| formula | symmetry | functional | result |
|---|---|---|---|
| La3FeAg | C2/m | r²SCAN | Fe–Fe nearest-neighbor distance 2.40 angstrom; shortest La–Fe bond length 2.93 angstrom; Ag–Ag nearest-neighbor distance 3.06 angstrom; shortest La–Ag bond length 3.10 angstrom |
| Mg2GaO2(BO3) | Pbam | r²SCAN | elastic stiffness C11 359 GPa; elastic stiffness C12 113 GPa; elastic stiffness C13 76.0 GPa; elastic stiffness C22 347 GPa; elastic stiffness C23 82.5 GPa; elastic stiffness C33 319 GPa |
| K(UO2)2(C2O4)2(OH)·2H2O | P2_1/m | r2SCAN+U | E_f -1.87 eV per atom |
| Sc2Mg3Ni2 | Cmmm | r²SCAN | unscreened plasma frequency 4.33 eV; r.m.s. Fermi speed 5.28 ×10⁵ m/s; ρλ 14.8 ×10⁻¹⁶ Ω m²; minimum unscreened plasma frequency 3.81 eV; ωp,max 4.79 eV; product of bulk resistivity and mean free path (ρ0λ) along the optimal axis 13.0 ×10⁻¹⁶ Ω m² |
| Hf2Pd5Pt5 | C2/m | r²SCAN | unscreened free-carrier plasma energy ħω_p 3.42 eV; minimum unscreened plasma energy over polarizations 3.17 eV; lowest plasmon energy ħω_pl 23.08 eV; −Re(ε)/Im(ε) at a wavelength of 633 nm 0.01; αs (opaque sample) 39 %; visible light transmittance of a 10 nm film 18 % |
| ZrP2S6 | P4_2/m | HSE06 | computed smallest direct band-gap energy Eg,dir 2.83 eV; computed SOC-corrected band gap 2.49 eV |
| K2Ho2US6 | C2/m | r2SCAN+rVV10 | cell volume per atom 27.7 A^3/atom |
| SrLuCuSe3 | Cmcm | r²SCAN | E_f -1.75 eV per atom |
| Al7BN8 | Cm | r2SCAN+SOC | valence-band spin-splitting energy 0.00 meV; spin splitting of the conduction band 0.00 meV |
| CoPdTe4 | P2/m | r2SCAN+rVV10 | bulk modulus B 56 GPa |
| Mg6NiPd5 | Cmmm | r²SCAN | EFG Vzz (Ni) 0.34 ×10²¹ V/m²; η of the EFG at Ni 0.31; Ni quadrupolar coupling constant CQ (absolute value) 1.32 MHz; highest Ni NQR frequency 0.673 MHz |
| LaRu3B2 | P6/mmm | r²SCAN | product of resistivity and electron mean free path along the least favourable axis 11.9 ×10⁻¹⁶ Ω m² |